clean (0001) facet of Ru, (tert-butylimido)tris(dimethylamido)tantalum adsorbed on a full inhibitor layer of butanethiol (bound by BuSH → C4H9S* + ½ H2; 5.7 per nm²), lateral cell area: 1.57 nm²
functional: r2SCAN+rVV10
shortest distance from the molecule's Ta to an inhibitor's H: 3.25 angstrom
height of the precursor Ta atom above the topmost heavy atom of the undisturbed layer: 3.7 angstrom
total Bader charge of the adsorbed molecule: 0.02 e

clean (110) facet of W, methoxo(methyl)bis(methylcyclopentadienyl)hafnium adsorbed on a full inhibitor layer of butanethiol (bound by BuSH → C4H9S* + ½ H2; 6.1 per nm²), 10 Pa gas pressure, 1.48 nm² cell
functional: transition-state theory on rev-vdW-DF2//r2SCAN+rVV10
remark: not checked against measurements; with estimated vibrations
log10 of the equilibrium fractional coverage by the intact molecule at 250 °C, ignoring reactions: -11.0

bare Pt(111), reaction Hf(NMe2)4 → C8H23HfN4* + H* (by C-H scission; Hf(NMe2)4 = tetrakis(dimethylamido)hafnium) at a full inhibitor layer of butylphosphonic acid (bound by BuPO3H2 → PC4H10O3* + ½ H2; 4.8 per nm²), 1.67 nm² cell, gas at 10 Pa
functional: transition-state theory on optB88-vdW//r2SCAN+rVV10
remark: not checked against measurements; from a constrained structure, not a true saddle; its electronic state is in doubt; other bonds change too; the final products' energy is unknown; with estimated vibrations
common logarithm of the net per-site reaction rate in s⁻¹ at 150 °C, competition from other reactions ignored: -67.7
common logarithm of the net per-site reaction rate in s⁻¹ at 250 °C, competition from other reactions ignored: -55.9
common logarithm of the net per-site reaction rate in s⁻¹ at 350 °C, competition from other reactions ignored: -47.9

a-HfO2 with a surface OH coverage of 6.7 per nm², reaction [C6H6N]* + ZrCl4 → Cl* + [C6H6N]ZrCl3 at a full inhibitor layer of aniline (bound by aniline + OH* → C6H6N* + H2O; 4.2 per nm²), lateral cell area: 1.19 nm²
functional: r2SCAN+rVV10
remark: not checked against measurements; one patch of a glass that a learned potential made
ETS relative to the separated reactants: 0.63 eV
energy barrier with respect to the adsorbed state: 1.27 eV
ΔE, separated reactants → adsorbed products: -0.91 eV
energy of the separated products relative to the separated reactants: 0.04 eV